Calculated properties

adsorbed layer of titanium atoms on the Si termination of TiSi(210) (lattice constants a > c > b), A = 0.97 nm² | r²SCAN+rVV10//rev-vdW-DF2 (remark: not checked against measurements; lies above a mixture of thinner and denser layers in rev-vdW-DF2; may include the slab's own magnetism; the program warned about an electronic state) | integral formation energy per adsorbate at 12.3 nm⁻², Ti(s) reference 0.32 eV